{"compound": "SrZn3Sb3", "space_group": "#148", "method": "r2SCAN+rVV10", "ρλ product along the least favorable axis [×10⁻¹⁶ Ω m²]": 109}
{"compound": "NdBiO4", "space_group": "#13", "method": "DFT-r2SCAN", "hole effective mass along a direction 19° from [10−1] [mₑ]": 1.9, "hole effective mass along a direction 22° from [101] [mₑ]": 4.8, "hole effective mass along the b axis [mₑ]": 9.7}